Formula, Symmetry, Case, Theory, Remark, Result, experimental value
monoclinic AgAuS, P2_1/m, -, rVV10, -, volume 23 Å³/atom, -
spinel Ni2GeO4, -, -, r²SCAN, without LO-TO splitting, top optical phonon 740 cm-1, -
tetragonal BaCdAsH, P4/nmm, in the BaMgAsH lattice, HSE, -, lowest optical phonon at the zone centre (negative if imaginary) 60.01 cm⁻¹, -
monoclinic Pd10CdIn, C2/m, -, OFR2, -, energy of mixing from Pd5In and Pd5Cd in the Cmmm structure -2.465 meV/atom, -
ZnSiP2, Pna21, -, GGA-PBEsol, -, calculated band gap 1.4 eV, "ZnSiP2 (chalcopyrite, I-42d): band gap = 2.07 eV (298 K, pseudodirect, possibly indirect)"
rhombohedral CdIn2SiO6, R3, "+2.25% biaxial strain parallel to (0001), zero out-of-plane strain", B3LYP, -, calculated band gap 3.0 eV, -
hexagonal ScCo3B2, P6/mmm, -, r²SCAN, -, "resistivity times mean free path, ρλ (along c) 4.633 10⁻¹⁶ Ω m²", -
AuAg, R-3m, -, HSE, -, density of states within about 0.2 eV of the Fermi level 0.231 states/eV per atom; mean Fermi velocity 15.90 10⁵ m/s, -
rhombohedral BaPtF6, R-3m, -, r²SCAN, -, energy of formation -2.7 eV/atom, -
monoclinic Ta2NbRu6Pt3, C2/m, under 8 GPa, HSE, -, calculated band gap 0.0 eV, -
tetragonal Sc4Ti2MgZnN2, I4/mmm, -, GGA-PBEsol, doubtful: the cell and its end members may not have kept one structure, energy of mixing from Sc2TiZnN and Sc2TiMgN in the P4/mmm structure 11.46 meV/atom, -
CrNi2, P63/mmc, -, PBEsol+SOC, -, "density of states within about 0.2 eV of the Fermi level 1.633 states/eV per atom; largest orbital moment on one atom, in size 0.003 μB", -
tetragonal CuAuSn, I4mm, -, HSE, -, volume 18 Å³/atom, -
orthorhombic BaTiO3, Amm2, applied [100]–[001] shear of +3.38%, r²SCAN, -, mean distance to the nearest neighbour 2.046 Å; shortest distance from Ba to its first shell of neighbours 2.766 Å; longest distance from Ba to its first shell of neighbours 2.984 Å, -
BaCaOS, P63mc, -, LDA, -, energy of formation -2.6 eV/atom, -
ZrZnNi4, F-43m, at 2.5 GPa, HSE, -, calculated band gap 0.0 eV, -
Pt3PdSi2, C222, -, HSE12s, without LO-TO splitting, top optical phonon 386 cm-1, -
NbAgCo3Ni, R3m, -0.75% biaxial strain in the (0001) plane, GGA-PBEsol, -, net moment 0.4 μB/atom, -
trigonal MgTlBiCl6, P312, biaxially strained by +2.4% in the (11-20) plane, r²SCAN, -, "energy relative to the unstrained cell 2.285 meV/atom; mean in-plane stress, positive in tension 0.497 GPa", -
rhombohedral FrOsF6, R-3, -, HISS, -, elastic constant C44 3.02 GPa; largest spin moment on one atom 1.780 μB; Poisson's ratio (Hill average) 0.177; longitudinal speed of sound in a polycrystal 1.529 km/s; transverse speed of sound in a polycrystal 0.958 km/s; elastic Debye temperature 115.1 K, -
tetragonal AgIn3As2S2, P-4m2, -, HSE, -, calculated smallest direct gap 0.666 eV, -
SrBiBS4, C2/m, -1.2% biaxial strain in the (100) plane, MACE-MPA-0 (machine-learned potential), -, volume 24 Å³/atom, -
tetragonal Mg2CuGaSe4, I-42m, uniaxially strained by +1.6% along [110], HSE, -, calculated smallest direct gap 2.181 eV, -
monoclinic Be3ZnSeTe3, Pm, biaxially strained by +1% in the (100) plane, GGA-PBEsol, without LO-TO splitting, top optical phonon 513 cm-1, -